Relaxed structures from a DFT study of Fe on Hf's site in HfSiO4 (I41/amd)

They can include metastable forms and reference structures, such as a clean host or a free molecule. Learned potentials proposed many of the starting structures, and made any amorphous part.

A periodic cell (FeHf29O120Si30, charge -1, net moment 5 μB), relaxed in HSE06:
180
Lattice="9.8718 3.2906 8.9562 3.2906 -9.8718 -8.9562 -3.2906 9.8718 -8.9562" pbc="T T T"
O 0.002 0.41 -16.697
Si 0.002 1.646 -15.675
O 1.218 -1.657 -15.248
O 1.209 1.646 -14.577
Hf 3.283 1.643 -14.183
O 3.293 -0.439 -13.761
O 0.005 3.73 -13.099
Si 3.291 -1.653 -12.686
Hf 0.002 1.646 -12.692
O 2.084 -4.961 -12.274
O 2.081 1.641 -12.266
O 4.504 1.636 -12.272
O 2.078 -1.654 -11.609
O 4.503 -1.653 -11.609
Si 3.294 -4.992 -11.185
Si 3.295 1.634 -11.192
Hf 0.012 4.938 -11.197
O -0.001 0.433 -10.779
O 6.583 0.431 -10.78
O 0.005 2.859 -10.778
O 6.578 2.851 -10.784
O 3.293 -6.191 -10.099
O 3.292 -3.754 -10.129
O 3.293 0.421 -10.116
O 3.298 2.848 -10.116
Fe 3.293 -8.226 -9.702
Hf 3.288 -1.673 -9.702
Si 0.002 1.646 -9.703
Si 6.583 1.645 -9.703
Hf 3.321 4.932 -9.704
O 1.204 -1.65 -9.29
O 5.372 -1.649 -9.287
O -1.2 4.942 -9.29
O 1.227 4.937 -9.29
O 5.402 4.937 -9.277
O 5.378 -4.93 -8.622
O 1.215 1.643 -8.627
O 5.37 1.644 -8.627
O 7.789 1.641 -8.622
O -1.203 8.222 -8.621
Hf 3.293 -4.984 -8.223
Si 6.583 -1.645 -8.209
Hf 3.294 1.636 -8.209
Si 0.014 4.939 -8.214
Si 6.64 4.938 -8.22
O 3.29 -2.87 -7.805
O 3.29 -0.445 -7.796
O 3.302 3.722 -7.797
O 3.301 6.147 -7.797
O 3.293 -6.99 -7.742
O 6.588 -2.856 -7.132
O 6.578 -0.433 -7.132
O 0.007 3.726 -7.14
O 6.609 3.728 -7.132
O 0.012 6.148 -7.134
O 6.609 6.148 -7.132
Hf 6.579 -4.939 -6.717
Si 3.291 -1.663 -6.723
Hf 0.002 1.646 -6.713
Hf 6.588 1.65 -6.718
Si 3.301 4.935 -6.72
Hf -0.005 8.227 -6.717
O 2.077 -4.923 -6.292
O 4.511 -4.924 -6.292
O 2.086 1.643 -6.307
O 4.506 1.644 -6.308
O 8.655 1.634 -6.292
O 2.081 8.227 -6.302
O 4.504 8.227 -6.302
O 2.079 -1.656 -5.644
O 4.503 -1.658 -5.645
O 8.663 -1.631 -5.645
O 2.087 4.937 -5.644
O 4.512 4.94 -5.643
O 8.666 4.937 -5.621
Si 3.294 -4.931 -5.224
Hf 6.583 -1.644 -5.225
Si 3.297 1.644 -5.225
Si 9.872 1.642 -5.225
Hf 0.005 4.927 -5.223
Hf 6.593 4.939 -5.227
Si 3.293 8.227 -5.225
O 6.594 -6.149 -4.805
O 6.596 -3.724 -4.805
O 0.001 0.439 -4.828
O 6.57 0.435 -4.805
O 0.002 2.854 -4.828
O 6.572 2.86 -4.806
O 0.005 7.008 -4.806
O 6.583 7.022 -4.805
O 9.862 -3.717 -4.158
O 3.304 0.428 -4.158
O 3.304 2.862 -4.158
O 3.295 -3.722 -4.142
O 9.872 0.433 -4.142
O 9.871 2.852 -4.143
O 3.293 7.016 -4.148
O 3.293 9.439 -4.148
Si 6.601 -4.937 -3.726
Hf 3.288 -1.64 -3.732
Hf 9.878 -1.649 -3.732
Si 0.002 1.646 -3.73
Si 6.565 1.648 -3.727
Hf 3.293 4.93 -3.732
Si 6.585 8.236 -3.73
O 1.211 -1.618 -3.317
O 5.372 -1.65 -3.318
O 7.794 -1.639 -3.318
O 1.213 4.911 -3.318
O 5.372 4.947 -3.316
O 7.794 4.942 -3.31
O 5.384 -4.937 -2.654
O 1.239 1.646 -2.708
O 7.782 1.648 -2.654
O 5.373 8.236 -2.652
O 7.797 8.237 -2.653
O 7.808 -4.938 -2.645
O 5.358 1.649 -2.645
Hf 9.923 -4.935 -2.226
Si 6.583 -1.644 -2.24
Hf 3.243 1.646 -2.226
Hf 9.863 1.645 -2.241
Si 6.58 4.948 -2.236
Hf 3.293 8.227 -2.239
O 3.295 -2.857 -1.823
O 9.869 -2.85 -1.827
O 3.298 -0.439 -1.827
O 9.871 -0.432 -1.823
O 3.298 3.732 -1.828
O 3.292 6.151 -1.824
O 6.588 -2.856 -1.162
O 6.578 -0.433 -1.162
O 6.577 3.734 -1.16
O 6.583 6.162 -1.16
O 6.583 10.337 -1.173
Si 3.294 -1.645 -0.746
Si 9.872 -1.644 -0.746
Hf 6.555 1.651 -0.748
Si 3.293 4.938 -0.747
Hf 6.588 8.256 -0.746
O 11.13 -4.934 -0.35
O 2.037 1.645 -0.35
O 4.473 1.646 -0.32
O 8.649 1.646 -0.334
O 4.504 8.232 -0.331
O 4.507 -1.644 0.33
O 8.659 -1.645 0.33
O 11.078 -1.639 0.335
O 4.505 4.939 0.329
O 8.661 4.939 0.329
Hf 6.583 -1.645 0.746
Si 3.236 1.645 0.736
Si 9.862 1.643 0.742
Hf 6.582 4.947 0.747
Hf 6.583 11.567 0.733
O 6.574 0.436 1.159
O 6.574 2.86 1.159
O 6.585 7.028 1.16
O 6.586 9.452 1.151
O 3.267 0.435 1.825
O 9.863 0.435 1.822
O 3.266 2.855 1.824
O 9.869 2.857 1.816
Hf 9.88 -1.645 2.239
Si 6.575 1.648 2.236
Si 6.585 8.245 2.233
O 5.37 4.939 2.648
O 7.789 4.939 2.65
O 5.364 1.643 3.313
O 7.789 1.645 3.312
O 7.797 8.238 3.312
Hf 9.871 1.656 3.733
Si 6.579 4.938 3.731
O 9.871 -0.425 4.15
O 6.571 3.721 4.798
Hf 6.583 1.653 5.224
O 8.663 1.672 5.638
O 8.637 4.937 6.248
Si 9.873 1.703 6.727
O 9.873 2.902 7.813

A periodic cell (FeHf29O120Si30, charge -2, net moment 4 μB), relaxed in HSE06:
180
Lattice="9.8718 3.2906 8.9562 3.2906 -9.8718 -8.9562 -3.2906 9.8718 -8.9562" pbc="T T T"
O -0.001 0.376 -16.632
Si 0 1.645 -15.667
O 1.222 -1.673 -15.239
O 1.211 1.645 -14.563
Hf 3.282 1.645 -14.185
O 3.291 -0.434 -13.764
O 0.004 3.731 -13.102
Si 3.291 -1.645 -12.687
Hf 0 1.645 -12.696
O 2.082 -4.938 -12.283
O 2.079 1.643 -12.261
O 4.502 1.634 -12.273
O 2.076 -1.635 -11.616
O 4.505 -1.633 -11.615
Si 3.291 -4.946 -11.187
Si 3.294 1.639 -11.192
Hf 0.006 4.937 -11.201
O -0.003 0.432 -10.778
O 6.585 0.427 -10.778
O 6.566 2.843 -10.791
O 0.004 2.858 -10.778
O 3.291 -3.69 -10.156
O 3.29 -6.106 -10.089
O 3.293 0.43 -10.113
O 3.291 2.852 -10.117
Fe 3.291 -8.227 -9.703
Hf 3.289 -1.66 -9.698
Si 0 1.645 -9.703
Si 6.58 1.643 -9.704
Hf 3.305 4.933 -9.708
O 1.207 -1.646 -9.29
O 5.371 -1.644 -9.287
O -1.207 4.936 -9.29
O 1.216 4.938 -9.293
O 5.335 4.936 -9.251
O 5.384 -4.921 -8.617
O 1.213 1.642 -8.628
O 5.364 1.645 -8.631
O 7.779 1.63 -8.617
O -1.197 8.211 -8.616
Hf 3.291 -5.001 -8.24
Si 6.581 -1.645 -8.209
Hf 3.292 1.639 -8.205
Si 0.006 4.939 -8.215
Si 6.591 4.936 -8.22
O 3.29 -2.869 -7.809
O 3.292 -0.442 -7.79
O 3.28 3.721 -7.791
O 3.278 6.15 -7.792
O 3.292 -6.957 -7.676
O 6.592 -2.856 -7.131
O 6.571 -0.435 -7.131
O 0.003 3.724 -7.145
O 6.583 3.727 -7.123
O 0.011 6.147 -7.134
O 6.585 6.145 -7.124
Hf 6.575 -4.941 -6.717
Si 3.292 -1.668 -6.725
Hf 0 1.645 -6.711
Hf 6.587 1.65 -6.717
Si 3.29 4.936 -6.719
Hf -0.01 8.23 -6.716
O 2.069 -4.908 -6.283
O 4.518 -4.908 -6.282
O 2.086 1.641 -6.305
O 4.504 1.644 -6.312
O 8.645 1.617 -6.282
O 2.079 8.231 -6.301
O 4.503 8.222 -6.301
O 2.079 -1.658 -5.648
O 4.504 -1.667 -5.647
O 8.659 -1.624 -5.647
O 2.079 4.936 -5.643
O 4.503 4.944 -5.645
O 8.661 4.936 -5.607
Si 3.294 -4.929 -5.228
Hf 6.581 -1.645 -5.225
Si 3.298 1.642 -5.223
Si 9.869 1.638 -5.228
Hf 0 4.927 -5.222
Hf 6.59 4.936 -5.228
Si 3.291 8.226 -5.225
O 6.594 -6.147 -4.803
O 6.603 -3.723 -4.804
O 0 0.435 -4.844
O 6.56 0.432 -4.804
O 0 2.856 -4.844
O 6.568 2.857 -4.803
O 0.009 7.015 -4.805
O 6.581 7.015 -4.808
O 9.843 -3.709 -4.169
O 3.319 0.418 -4.169
O 3.318 2.867 -4.168
O 3.292 -3.723 -4.138
O 9.871 0.432 -4.138
O 9.868 2.85 -4.146
O 3.286 7.014 -4.149
O 3.295 9.438 -4.149
Si 6.604 -4.935 -3.725
Hf 9.877 -1.651 -3.734
Hf 3.286 -1.639 -3.734
Si 0 1.645 -3.74
Si 6.559 1.644 -3.725
Hf 3.287 4.925 -3.734
Si 6.581 8.226 -3.731
O 5.371 -1.656 -3.319
O 1.209 -1.644 -3.327
O 7.792 -1.635 -3.319
O 1.209 4.932 -3.326
O 5.371 4.947 -3.317
O 7.793 4.938 -3.305
O 1.27 1.644 -2.774
O 5.378 -4.935 -2.661
O 7.785 1.644 -2.661
O 5.367 8.214 -2.658
O 7.797 8.216 -2.659
O 7.805 -4.937 -2.641
O 5.358 1.646 -2.641
Hf 9.937 -4.935 -2.211
Si 6.581 -1.645 -2.241
Hf 3.226 1.645 -2.211
Hf 9.866 1.644 -2.245
Si 6.578 4.942 -2.236
Hf 3.291 8.226 -2.241
O 3.29 -2.863 -1.819
O 9.857 -2.843 -1.834
O 3.306 -0.448 -1.834
O 9.872 -0.428 -1.819
O 3.306 3.738 -1.834
O 3.287 6.154 -1.822
O 6.58 -2.855 -1.164
O 6.583 -0.435 -1.164
O 6.581 3.729 -1.16
O 6.579 6.151 -1.157
O 6.581 10.271 -1.199
Hf 6.567 1.647 -0.752
Si 3.293 -1.647 -0.746
Si 9.87 -1.644 -0.746
Si 3.292 4.938 -0.748
Hf 6.584 8.241 -0.742
O 11.041 -4.937 -0.362
O 2.121 1.646 -0.362
O 4.537 1.645 -0.295
O 8.657 1.643 -0.337
O 4.501 8.225 -0.331
O 4.509 -1.642 0.328
O 8.654 -1.649 0.328
O 11.069 -1.63 0.34
O 4.508 4.935 0.325
O 8.659 4.939 0.328
Hf 6.581 -1.645 0.747
Si 3.281 1.645 0.737
Si 9.866 1.642 0.742
Hf 6.581 11.582 0.716
Hf 6.58 4.941 0.751
O 6.582 9.45 1.147
O 6.594 0.43 1.164
O 6.592 2.86 1.165
O 6.581 7.023 1.167
O 3.287 0.436 1.832
O 9.861 0.434 1.822
O 3.289 2.854 1.833
O 9.87 2.857 1.811
Hf 9.882 -1.649 2.24
Si 6.582 1.645 2.237
Si 6.58 8.249 2.231
O 5.368 4.936 2.644
O 7.786 4.94 2.651
O 5.37 1.637 3.311
O 7.793 1.645 3.314
O 7.793 8.239 3.308
Hf 9.872 1.654 3.734
Si 6.574 4.938 3.733
O 9.863 -0.434 4.151
O 6.554 3.714 4.788
Hf 6.585 1.655 5.222
O 8.663 1.649 5.63
O 8.603 4.937 6.182
Si 9.872 1.655 6.725
O 9.873 2.815 7.824
